1. bcc Mo Σ5 (310)[001] symmetrical tilt grain boundary containing Ti, Mo-site substitution, solute areal density 6.37 nm⁻²: LAK + Landauer transport (remark: the same calculation in r2SCAN missed its lab check on pure metals' clean boundaries; the solute hardly binds there; the solute's site lies off the boundary plane; may not be converged) specific resistance added to the clean boundary's 0.302 fΩ m², specific resistance 1.01 fΩ m², mean electron reflection probability 54.4 %, Landauer conductance per area 0.5407 ×10¹⁵ S/m²
2. B segregated to the Σ7 (21-30)[0001] symmetric tilt GB in hexagonal close-packed Ru, interstitial occupancy, solute areal density of 3.28×10¹⁴ cm⁻²: r2SCAN + Landauer transport (remark: this method missed its lab check on pure metals' clean boundaries; the solute changed the boundary's structure; may not be converged) specific resistance added to the clean boundary's 0.16 fΩ m², specific resistance 0.735 fΩ m², mean electron reflection probability 51.8 %, Landauer conductance per area 0.7051 ×10¹⁵ S/m²
3. carbon impurity at a Σ13 (510)/[001] symmetric tilt grain boundary in face-centered cubic copper, interstitial occupancy, solute areal density of 3.07×10¹⁴ cm⁻²: r2SCAN + Landauer transport (remark: this method missed its lab check on pure metals' clean boundaries; may not be converged) specific resistance added to the clean boundary's 0.311 fΩ m², specific resistance 0.424 fΩ m², mean electron reflection probability 32.4 %, Landauer conductance per area 0.7642 ×10¹⁵ S/m²
4. CsCl-type NiAl bicrystal with Mo-for-Ni substitution at its Σ5 (310)[001] symmetric tilt boundary, solute coverage 1.29 atoms/nm²: r2SCAN + Landauer transport (remark: this method missed its lab check on pure metals' clean boundaries; may not be converged) specific resistance added to the clean boundary's 0.282 fΩ m², specific resistance 0.857 fΩ m², mean electron reflection probability 46.2 %, Landauer conductance per area 0.5387 ×10¹⁵ S/m²